Simulation summary

α-nickel molybdate (space group C2/m, no. 12), Zr substitutional on Mo (site 2 of 2), 1 of 4 replaced | r2SCAN+rVV10 | substitutional energy: -0.84 eV